DFT results

wurtzite Al0.67Sc0.33N with Ga on 25% of the cation sites (stress-free, one quasi-random Al20Sc16Ga12N48 cell, single domain) was studied in HSE06 (remark: not checked against measurements), where its piezoelectric constant e33 equals 2.17 C/m², its piezoelectric constant e31 equals -0.66 C/m², its piezoelectric constant e15 equals -0.25 C/m² and its piezoelectric constant e31,f of a clamped film equals -1.91 C/m².
Within LDA, Mg and Hf co-doped wurtzite Al0.75Sc0.25N (2.08% and 2.08% of cation sites, respectively) (zero pressure, one Al34Sc12HfMgN48 SQS, single-domain state) (remark: not checked against measurements) is found to have a piezoelectric constant e33 of 2.52 C/m², a piezoelectric constant e31 of -0.77 C/m², a piezoelectric constant e15 of -0.30 C/m² and a piezoelectric constant e31,f of a clamped film of -2.32 C/m².
Within r2SCAN+rVV10, beryllium-doped wurtzite ZnO (25% of cation sites) (zero pressure, one Zn36Be12O48 SQS, single-domain state) (remark: not checked against measurements; functionals disagree widely) is found to have a piezoelectric constant e33 of 1.13 C/m².
Within LDA, Pca2₁ HfO2 with Al on 12.5% and Nb on 12.5% of the cation sites (σ = 0, Hf24Al4Nb4O64 SQS (one configuration), monodomain, direction 1 = longest axis, direction 3 = +P defined from the fluorite structure) (remark: not checked against measurements) is found to have a piezoelectric constant e33 of -1.56 C/m², a piezoelectric constant e31 of -2.45 C/m², a piezoelectric constant e32 of -1.63 C/m², a piezoelectric constant e15 of -0.33 C/m² and a piezoelectric constant e24 of 0.90 C/m².
Within r2SCAN, Ca and Si co-doped wurtzite AlN (8.33% and 8.33% of cation sites, respectively) (single-domain (0001) epitaxial film, -1% biaxial strain, alloy modeled by one Al40Ca4Si4N48 SQS) (remark: not checked against measurements) is found to have a piezoelectric constant e33 of 1.27 C/m², a piezoelectric constant e31 of -0.56 C/m², a piezoelectric constant e15 of -0.43 C/m² and a piezoelectric constant e31,f of a clamped film of -0.96 C/m².
wurtzite AlN with Ca on 4.17% of the cation sites and Ta on 2.08% of the cation sites (stress-free, one quasi-random Al45Ca2TaN48 cell, single domain) was studied in r2SCAN+rVV10 (remark: not checked against measurements), where its piezoelectric constant e33 equals 1.60 C/m², its piezoelectric constant e31 equals -0.60 C/m², its piezoelectric constant e15 equals -0.33 C/m² and its piezoelectric constant e31,f of a clamped film equals -1.14 C/m².
polar orthorhombic (Pca21) Hf0.5Zr0.5O2 with uncompensated vacancies on 1.56% of the O sites (stress-free, one quasi-random Hf16Zr16O63 cell, single domain, axis 1 the long one and 3 along the polarization as counted from fluorite) was studied in r2SCAN+rVV10 (remark: not checked against measurements), where its piezoelectric constant e33 equals -1.69 C/m², its piezoelectric constant e31 equals -1.51 C/m², its piezoelectric constant e32 equals -1.63 C/m², its piezoelectric constant e15 equals -0.22 C/m² and its piezoelectric constant e24 equals 0.68 C/m².
Ca and Ti co-doped wurtzite GaN (12.5% and 12.5% of cation sites, respectively) (zero pressure, one Ga36Ca6Ti6N48 SQS, single-domain state) was studied in r2SCAN+rVV10 (remark: not checked against measurements), where its piezoelectric constant e33 equals 1.15 C/m², its piezoelectric constant e31 equals -0.38 C/m², its piezoelectric constant e15 equals -0.27 C/m² and its piezoelectric constant e31,f of a clamped film equals -0.84 C/m².
wurtzite Al0.67Sc0.33N with B on 16.7% of the cation sites ((0001) film at +2% biaxial strain, one quasi-random Al24Sc16B8N48 cell, single domain) was studied in r2SCAN+rVV10 (remark: not checked against measurements), where its piezoelectric constant e33 equals 2.92 C/m², its piezoelectric constant e31 equals -0.48 C/m², its piezoelectric constant e15 equals -0.20 C/m² and its piezoelectric constant e31,f of a clamped film equals -2.49 C/m².
Pca2₁ Hf0.75Zr0.25O2 with 12.5% Al on cation sites, compensated by vacancies on 3.12% of O sites (σ = 0, Hf21Zr7Al4O62 SQS (one configuration), monodomain, direction 1 = longest axis, direction 3 = +P defined from the fluorite structure) was studied in LDA (remark: not checked against measurements), where its piezoelectric constant e33 equals -2.34 C/m², its piezoelectric constant e31 equals -1.66 C/m², its piezoelectric constant e32 equals -1.69 C/m², its piezoelectric constant e15 equals -0.11 C/m² and its piezoelectric constant e24 equals 0.66 C/m².
Ti-substituted Pca2₁ HfO2, 6.25% of cation sites ((001) film with εxx = εyy = +2% in the film plane, one quasirandom Hf30Ti2O64 supercell, monodomain, index 1 for the long axis, index 3 for the polarization direction relative to fluorite) was studied in r2SCAN+rVV10 (remark: not checked against measurements), where its piezoelectric constant e33 equals -2.21 C/m², its piezoelectric constant e31 equals -3.71 C/m², its piezoelectric constant e32 equals -2.15 C/m², its piezoelectric constant e15 equals -0.73 C/m² and its piezoelectric constant e24 equals 0.44 C/m².
Ce-substituted Pca2₁ HfO2, 12.5% of cation sites ((111) film with εxx = εyy = -2% in the film plane, one quasirandom Hf28Ce4O64 supercell, monodomain, index 1 for the long axis, index 3 for the polarization direction relative to fluorite) was studied in PBEsol (remark: not checked against measurements), where its piezoelectric constant e33 equals -1.77 C/m², its piezoelectric constant e31 equals -1.07 C/m², its piezoelectric constant e32 equals -1.36 C/m², its piezoelectric constant e15 equals -0.05 C/m² and its piezoelectric constant e24 equals 0.78 C/m².